Computed values

Calculations on RbKC₂ [Cc] with r2SCAN meta-GGA yield a mean electron mass of 1.56 m_e.
Calculations on BeCaO₂ [I4̄2d] (+1.5% biaxial strain parallel to (001)) with DFT-LDA yield an onset of strong absorption (10 per μm) of 5.627 eV, a reflectance at 589 nm of 10.95 %, a refractive index at 589 nm of 1.989, an extinction coefficient at 589 nm of 0.000, a refractive index at 193 nm of 2.551 and an extinction coefficient at 193 nm of 0.673.
Calculations on C₁₀H₂₄Cu₂N₄O₈ [P1̄] (P = 2 GPa) with DFT-LDA (remark: not the ground state; doubtful) yield a mean electron mass of 2.91 m_e.
With PBEsol+SOC, we obtain for KHfS₂ [R3̄m] (remark: doubtful: it includes the strain energy of another functional's geometry) an energy of formation of -1.5 eV/atom.